- Mg2Si5N8 [Cc]: r²SCAN electron density of states mass 0.43 m_e, effective density of conduction states at 300 K 7.2e+18 per cm³, distance to the next conduction band 1.06 eV, hole mass 2.7 m_e, hole density of states mass 5.1 m_e, effective density of valence states at 300 K 2.9e+20 per cm³
- C16H13BF2O3 [P-1]: HSE06 theoretical least direct gap 2.56 eV, theoretical band gap with spin-orbit coupling 2.47 eV
- Li6AtBr5 [C2/m]: r²SCAN nearest neighbours (Li–Br) 2.64 Å, nearest neighbours (Li–At) 2.97 Å
- RbAcPtO3 [C2/m]: r²SCAN nearest neighbours (Pt–O) 2.04 Å, nearest neighbours (Ac–O) 2.50 Å, nearest neighbours (Rb–O) 2.90 Å